Ge, lattice vacancy (VGe), net spin 2 μB at charge -2 and 1 μB at charge -3 by DD-r²SCAN (remark: the spin is unsure) → ε(−3/−2) − E_v 0.58 eV, E_c − ε(−3/−2) 0.13 eV
an N dangling bond (backed by two Si and one Al) near the interface of Si3N4 on the polar faces of Al0.25Ga0.75N, 1.2 Å into the amorphous Si3N4 from interface 1, the metal face, (0001), of Al0.25Ga0.75N against Si3N4, total charge 0, reaction: N-H + H′2 → N-H′ + HH′ by RPBE (remark: one path at one site in one model; an end point may not be fully relaxed; more than one step, with one saddle converged; not checked against measurements) → E_a (forward) 1.25 eV